Simulation summary

- monoclinic Sr2Sc2O5 (C2/m, no. 12): GGA-PBEsol calculated band gap 3.58 eV
- Sr3SiO (Pnma), (100) surface, 14.1 Å film: GGA-PBEsol surface energy 0.63 J/m2